Calculations on an O vacancy with added N near the interface of amorphous Al2O3 on amorphous InGa3Zn2O8 (1.2 Å into the amorphous Al2O3 from interface 1) with r²SCAN (remark: one site in one model; the glass itself may hold the carrier; the same calculation in HSE06 missed its lab check) yield a Fermi level above the amorphous InGa3Zn2O8 VBM at which charge states +1 and 0 have equal formation energy of 0.88 eV and a Fermi level above the amorphous InGa3Zn2O8 VBM at which charge states 0 and -1 have equal formation energy of 1.14 eV.
With TASK, we obtain for V_O–2F complex near the interface of a-HfO2 on a-InGa3Zn2O8 (2.0 Å into the a-HfO2 from interface 1) (remark: one site in one model; a metastable level in HSE06; the glass itself may hold the carrier; the same calculation in HSE06 missed its lab check) a Fermi level above the amorphous InGa3Zn2O8 VBM at which charge states +1 and 0 have equal formation energy of 0.43 eV.